* MgTi3N (space group Pm-3m): DFT-r2SCAN ε2 at 0.5 eV excluding the intraband (Drude) term 24, ε2 at 0.75 eV excluding the intraband (Drude) term 27, ε2 at 1 eV excluding the intraband (Drude) term 29, ε2 at 1.25 eV excluding the intraband (Drude) term 31, ε2 at 1.5 eV excluding the intraband (Drude) term 25, ε2 at 2 eV excluding the intraband (Drude) term 25
* Mg2RhGa6 (space group P-3m1): DFT-r2SCAN CIELAB lightness 84, a* (CIELAB colour) 0.00, colour coordinate b* 2, C* 3
* BaV2O6 (space group P21/c): DFT-r2SCAN elastic tensor component C11 74.9 GPa, elastic tensor component C12 65.1 GPa, elastic tensor component C13 30.0 GPa, elastic tensor component C22 158 GPa, elastic tensor component C23 64.4 GPa, elastic tensor component C33 168 GPa
* K6InSb3 (space group P1): r²SCAN+rVV10 avg. Bader charge (K) 0.74 e, avg. Bader charge (In) 0.22 e, avg. Bader charge (Sb) -1.55 e
* MnZn2Al (space group P4/mmm): DFT-r2SCAN ε2 at 0.5 eV excluding the intraband (Drude) term 21, ε2 at 0.75 eV excluding the intraband (Drude) term 17, ε2 at 1 eV excluding the intraband (Drude) term 13, ε2 at 1.25 eV excluding the intraband (Drude) term 17, ε2 at 1.5 eV excluding the intraband (Drude) term 22, ε2 at 2 eV excluding the intraband (Drude) term 19
* La3NSe3 (space group Pnma): r²SCAN+rVV10 ΔHf -2.24 eV per atom
* TiPdCu4 (space group F-43m): DFT-r2SCAN CIELAB lightness 80, a* (CIELAB colour) -6, colour coordinate b* 1, C* 6
* Ca2AgSn8 (space group P4/mmm): DFT-r2SCAN ΔHf -0.18 eV per atom
* Ca3Ag2Ga2 (space group Pbcm): DFT-r2SCAN 3d-projected local density of states at the Fermi level per eV per calcium atom 0.39, 4d-projected local density of states at the Fermi level per eV per silver atom 0.074, 4s-projected local density of states at the Fermi level per eV per gallium atom 0.025, 4p-projected local density of states at the Fermi level per eV per gallium atom 0.78
* YMgBi2 (space group P4/nmm): r²SCAN+rVV10 zz component of the Y electric-field-gradient tensor in its principal axis system -2.58 ×10²¹ V/m², yttrium electric field gradient (EFG) asymmetry parameter 0.00, zz component of the Mg electric-field-gradient tensor in its principal axis system 0.02 ×10²¹ V/m²
* Pd6InAl (space group P4/mmm): DFT-r2SCAN R(450 nm) 60 %, R(550 nm) 67 %, R(633 nm) 65 %, R(650 nm) 64 %
* perovskite LaZrO2N: r²SCAN shifted to the HSE06 gap long-wavelength limit of the optical refractive index n∞ 2.40, electronic dielectric constant 5.74, index of refraction n for 589 nm light 2.50, Δn (long-wavelength limit) 0.188, optical anisotropy Δn (589 nm) 0.238, Abbe no. 16
* MgTi3N4 (space group Cmmm): DFT-r2SCAN ε2 at 3 eV excluding the intraband (Drude) term 6.3, ε2 at 5 eV excluding the intraband (Drude) term 7.9
* La3MgIr2 (space group Ibam): DFT-r2SCAN ε2 at 3 eV excluding the intraband (Drude) term 11, ε2 at 5 eV excluding the intraband (Drude) term 9.5
* Hf2TiZnN (space group P4/mmm): DFT-r2SCAN bare intraband plasma frequency ħω_p 3.24 eV, minimum Drude plasma frequency over polarization directions 3.06 eV, lowest plasmon energy 10.42 eV, total solar absorptance of an opaque surface 49 %, visible light transmittance of a 10 nm film 23 %, width of the energy range where the principal components of Re ε differ in sign 0.00 eV
* CuC6N2H4SCl (space group Ima2): r²SCAN+rVV10 ΔHf -0.03 eV per atom